Simulation summary

## orthorhombic magnesium tetraboride (No. 62), under biaxial strain of +2.4% in the (001) plane
mBJ results
hole eff. mass (directional harmonic avg.): 0.203 m0

## V3ZrS3Se5 (Cm)
PBEsol+DMFT results
largest persistent d-electron local moment in the paramagnet: 0.923 μ_B
maximum instantaneous local moment of a d shell: 1.984 μ_B
QP mass enhancement: 1.769

## tetragonal ordered Cd0.25Mg0.75Se (No. 121)
GGA-PBEsol results
elastic tensor component C33: 60.15 GPa
elastic tensor component C44: 22.05 GPa
VRH Poisson's ratio: 0.360
isotropic aggregate V_P: 4.200 km/s
speed of sound (shear waves, polycrystal): 1.962 km/s
Debye temperature (elastic): 220.2 K

## tetragonal Rh-Co-Fe compound RhCo2Fe9 (No. 123)
v2-sregTM results
D(E) averaged from about 0.4 eV below to about 0.4 eV above E_F: 1.618 states/eV per atom